* CH3 on CH-precovered Ir(111) (7.8 CH/nm²), 1.03 nm² cell: optB88-vdW//rev-vdW-DF2 (remark: the same calculation in rev-vdW-DF2 missed its lab check on clean surfaces) adsorption energy (negative if bound) -1.94 eV, change in adsorption energy from the clean surface (positive if weaker) 0.25 eV
* N on O's site in a stack of amorphous Ta2O5 between TiN(001) electrodes with 5.2 more O per nm², 2.0 Å from the electrode's outer plane at interface 1, at a site bonded to 1 Ta + 1 Ti, 8.6×10¹³ per cm²: DFT (r2SCAN) (remark: one site in one model; not checked against measurements) formation energy at the electrode's Fermi level (against N2 molecules and O2 molecules) 3.68 eV
* α-quartz SiO2(10-10) with 7.6 vicinal silanols per nm², etch step (*O)3Si(OH) + HF(g) → (*O)3SiF + H2O(g) (HF replacing OH), 1.31 nm² cell: RPBE//r²SCAN+rVV10 (remark: r2SCAN+rVV10 missed its lab check on barriers) activation barrier (from the adsorbed state) 1.43 eV, transition-state energy (relative to the separated reactants) 1.11 eV, reverse barrier (from the adsorbed products) 1.51 eV
* neutral Be atom interacting with a neutral Hg atom in vacuum, lowest electronic state found, relative to the separate atoms: scalar-relativistic LDA (remark: not checked against measurements) interaction energy (0.15 Å apart) 9237.7 eV, interaction energy (0.2 Å apart) 5120.3 eV, interaction energy (0.25 Å apart) 3158.7 eV, interaction energy (0.3 Å apart) 2084.6 eV, interaction energy (0.35 Å apart) 1425.1 eV, interaction energy (0.4 Å apart) 999.5 eV
* hydroxylated (-111) surface of monoclinic ZrO2 with 4.5 bridging OH groups per nm², Zr atom (in C5H6OZr; bonded to O and 5 C, and to 3 O of the surface) of the adsorbed product of the step (O)2Zr(C5H5)(NMe2)* + H2O → (O)2Zr(C5H5)(OH)* + HNMe2 (earlier: ZrCp(NMe2)3 binds at O-H and loses NMe2 as HNMe2, then the grafted group loses NMe2 as HNMe2 to another O-H), coverage 0.75 per nm²: r²SCAN+rVV10 (remark: the product may have lower forms) bond length Zr-O 2.18 Å, shortest bond length Zr-C 2.53 Å, longest bond length Zr-C 2.59 Å, shortest bond length Zr-O (to the surface) 1.92 Å, longest bond length Zr-O (to the surface) 2.25 Å, height above the adsorbate-free surface's top heavy atom 0.8 Å
* amorphous In-Ga-Zn oxide (In:Ga:Zn = 2:1:1), In atom (bonded to 5 O; 3.70 Å from the defect) at an O vacancy holding two H (charge 0; as two H on metals; the missing O was bonded to 1 In, 1 Ga and 2 Zn; nearest metals In at 1.9 Å, Ga at 2.0 Å, Zn at 2.1 Å, Zn at 2.2 Å and Zn at 3.6 Å): DFT (r2SCAN) (remark: not checked against measurements; a learned potential made the glass; with the core hole its sign may differ) initial-state In 1s binding-energy shift (relative to its element's mean in the defect-free film) 0.43 eV, initial-state In 1s binding-energy shift (relative to the same atom without the defect) 0.22 eV
* Ru in P63/mmc, No. 194, F_i diffusion, in the fastest direction, along [001]: r²SCAN + harmonic transition-state theory (remark: not checked against measurements; most of the impurity would be trapped at vacancies, so a measured diffusivity would be lower; reaching this path from the most stable site may cost more) log10 of the diffusivity in m²/s (100 °C) -14.2, log10 of the diffusivity in m²/s (400 °C) -10.9, log10 of the diffusivity in m²/s (800 °C) -9.3, activation energy of diffusion (Arrhenius slope at 400 °C) 0.56 eV, log10 of the diffusion prefactor D0 in m²/s (400 °C) -6.7
* the gas-phase dissociative electron attachment e⁻ + AgCl(N2) → Ag(N2)⁻ + Cl: r²SCAN-D4//ωB97X-D3(BJ) (remark: not checked against measurements) thermochemical threshold energy at 0 K 2.63 eV
* the gas-phase reaction AlH2F → AlH + HF: transition-state theory on ωB97M(2)//PBE0-D3(BJ) (remark: not checked against measurements) log10 of the high-pressure rate constant in s⁻¹ (200 °C) -23.5, log10 of the high-pressure rate constant in s⁻¹ (300 °C) -16.9, log10 of the high-pressure rate constant in s⁻¹ (400 °C) -12.3
* gas-phase reaction Ga(NEtMe)3 → Ga(NHMe)(NEtMe)2 + C2H4: PBE0-D3(BJ) (remark: not checked against measurements) reaction enthalpy at 298 K 90.5 kJ/mol, reaction entropy at 298 K and 1 bar 177 J/(mol K)
* pristine α-Al2O3(0001), ordered monolayer of the thiol C12H26S (R-SH → RS* + H*, R = dodecyl, H* on a surface anion), 5.11 molecules per nm², 1 per cell: rev-vdW-DF2 (remark: this kind of calculation missed its lab check; such changes were mostly too negative) change in work function on coating (the step in the vacuum level, with no band bending) 0.63 eV
* clean wurtzite ZnO(10-10), Si atom (in C3H9Si; bonded to 3 C, and to O of the surface) of the adsorbed product of the step SiMe3(NMe2) → SiMe3* + NMe2*, coverage 0.75 per nm²: PBEsol ΔSCF on r²SCAN+rVV10 geometries (remark: its lab check passed, but had no case like this; the product may have lower forms) core-level Si 2p3/2 binding energy (from the vacuum level of the adsorbate-free surface, calibrated to one measured line) 106.23 eV
* uncharged aqueous species [Ni(C2H6O7P2)(H2O)4], octahedral, triplet, ligand bound by 2 phosphoryl O, protonated at alcohol O and phosphoryl O ×2; ligand, in any protonation state: 1-hydroxyethane-1,1-diphosphonate: ωB97M-V/SMD//B3LYP-D4 with no outer waters intrinsic atomic orbital charge on Ni 1.39 e, intrinsic atomic orbital charge on the 1-hydroxyethane-1,1-diphosphonate ligand -1.60 e, mean intrinsic atomic orbital charge per water ligand 0.05 e, intrinsic atomic orbital charge on the most positive H 0.435 e, spin population on Ni 1.78
* SiO2 on Si(001) (model 3), Si dangling bond (backed by three Si, a model of the Pb1 centre) near the interface, 1.1 Å into the Si from interface 1: DFT (r2SCAN) (remark: one site in one model; shallow levels aren't counted) stable charge across the gap of Si 0.00 e
* Al–Cp bond cleavage in adsorbed Al(N(CH3)2)(Cp) that leaves both Al(N(CH3)2) and Cp bound to Al/Co-terminated CoAl(110): optB88-vdW//rev-vdW-DF2 (remark: the same calculation in rev-vdW-DF2 missed its lab check) activation barrier from the adsorbed reactant 0.35 eV
* Cl substituting for Co at the Σ9 (221)[1-10] symmetric tilt grain boundary in fluorite CoSi2, 0.79 solute atoms per nm²: RPBE (remark: not checked against measurements) segregation energy from the same sort of site in bulk CoSi2 (negative if bound) (most stable site) -0.21 eV